Computed values

compound; space group; theory; volume [Å³/atom]
orthorhombic Al₄Ir₃Mn; Pmmm; r2SCAN meta-GGA; 13.5
FeCo3; Pm-3m; r2SCAN meta-GGA; 11.1
CsNp2F8; C2/m; r2SCAN meta-GGA; 16.6
triclinic IrTeSe₂; P1; r2SCAN meta-GGA; 24.5
cubic CuIrSc₂; Fm3̄m; r2SCAN meta-GGA; 16.7
tetragonal Al₄Pd₃MgLa₂; P4̄m2; r2SCAN meta-GGA; 20.6
monoclinic Ag₂Pd₈Y; C2/m; r2SCAN meta-GGA; 16.2
Ba4MnP4; P42/nmc; r2SCAN+rVV10; 31.1
tetragonal Au₂Rb₃I; I4/mmm; r2SCAN meta-GGA; 45.4
monoclinic NpPb₂Li₃Se₆; C2/m; r2SCAN+rVV10; 23.9
LaNbRh2Sb2; Pmn21; r2SCAN meta-GGA; 22.7
Ba2Au4InBi3; P-4m2; r2SCAN+rVV10; 27.8